Computed values

formula, space group, system, theory, remark, anisotropic component (A∥ − A_iso)/2 of the ⁹¹Zr hyperfine tensor [MHz]
monoclinic ZrO2, P21/c, "Ga on Zr's site next to Ge on Zr's site, charge 0, spin 1/2, about C1 symmetry, nucleus: Zr with 7 O at 2.02 to 2.37 Å, 2.37 Å from the atom with the most spin", r2SCAN on HSE06 geometries, "a lower, rearranged state exists; the isotropic part lacks core polarization; in a test radical the isotropic part was over 25% off the all-electron value", -2.20